First-principles data

With LDA, we obtain for a neutral lithium interstitial defect (Liᵢ) in BaZrP₂ (barium zirconium phosphide) (space group R3̄m, rhombohedral) (28-atom supercell) (remark: doubtful: the average over energy may be far from the value at the Fermi level itself, and can even change the other way) a density of states within about 0.4 eV of the Fermi level of 0.225 states/eV per atom.
With HSE, we obtain for a neutral gold monovacancy (VAu) in ZrRhPdAu intermetallic (space group Pmmm, orthorhombic) (32-atom supercell) (remark: doubtful: the average over energy may be far from the value at the Fermi level itself, and can even change the other way) a density of states within about 0.4 eV of the Fermi level of 0.093 states/eV per atom.
Calculations on the (0001) surface plane of Ta₂Nb₅ intermetallic (space group R3̄m, rhombohedral) (film 6.6 angstroms in thickness) with HSE yield a density of states within about 0.2 eV of the Fermi level of 0.900 states/eV per atom.
Calculations on the (110) surface of inverse Heusler Mn2CoGa (space group F-43m) (6.0 Å film) with GGA-PBEsol (remark: doubtful) yield a net moment of 1.12 μB/atom.